DFT results

adsorbed atomic Cl on Si-terminated Mo3Si(110)
functional: RPBE//rev-vdW-DF2
remark: the same calculation in rev-vdW-DF2 missed its lab check on binding energies
harmonic-oscillator adsorption free energy at 10 Pa, 200 °C: -1.89 eV
harmonic-oscillator adsorption free energy at 10 Pa, 300 °C: -1.69 eV
harmonic-oscillator adsorption free energy at 10 Pa, 400 °C: -1.48 eV